First-principles data

We ran r²SCAN on the inclusion of four cubically stacked layers on (0001) in SiC (P63mc) (both faces together, repeated every 55 Å) (remark: not checked against measurements) and found that its calculated band gap of the perfect crystal is 2.659 eV.

When one Sb atom on suspended single-layer 1T-ZrS2 with a closest-spaced pair of V_S, one per face is calculated with HSE06+rVV10 on r²SCAN+rVV10 geometries (remark: the same calculation in r2SCAN+rVV10 missed its lab check; may not be converged; the empty opening is metastable), the adsorption energy at the most stable site, relative to the isolated atom (positive = bound) is 4.27 eV, the transition-state energy relative to the isolated atom, for passage through the sheet is -2.42 eV, the ΔE_min (ref. adatom on pristine sheet) is -3.88 eV and the energy change from an adatom on the pristine sheet to the transition state for crossing the sheet is -2.03 eV.